Computed values

V5Ga2C3 (R-3m), Be in dilute solid solution | r²SCAN | solution energy of Be on the C site: 2.00 eV | enthalpy of solution of Be substituting for C at the solubility limit: 2.24 eV | change in supercell volume on replacing one carbon atom with beryllium: 3.8 Å3
Ti5Al2C3 MAX phase, Be in dilute solid solution | r²SCAN | solution energy of Be on the C site: 2.38 eV | enthalpy of solution of Be substituting for C at the solubility limit: 2.63 eV | change in supercell volume on replacing one carbon atom with beryllium: 6.0 Å3